Task: estimate the r²SCAN ΔSCF on r²SCAN+rVV10 geometries result for a surface Zr atom (bonded to 6 O, and to F of the adsorbate; 1.5 Å below the adsorbate-free surface's top heavy atom) beside intact adsorbed ClF3 on (-111)-oriented monoclinic ZrO<sub>2</sub> after surface hydroxylation (4.5 × 10¹⁴ OH/cm² in bridging sites) (adsorption density 0.75 nm⁻²) (remark: its lab check passed, but had no case like this; at best metastable, as a reacted form is lower; less sure for a transition metal in a compound).
Answer: core-level Zr 3d5/2 binding-energy shift (relative to the substrate's own line) -0.05 eV, initial-state part of the Zr 3d5/2 shift (relative to the substrate's own line) -0.20 eV and final-state (screening) part of the Zr 3d5/2 shift (relative to the substrate's own line) 0.15 eV